Calculated properties

formula; symmetry; theory; remark; result
wurtzite CdSe; P63mc; r²SCAN0; without LO-TO splitting; top zone-centre optical mode 190 1/cm
C15 HfV2; Fd-3m; r²SCAN0; -; site-resolved spin magnetic moment of V 1.96 Bohr magnetons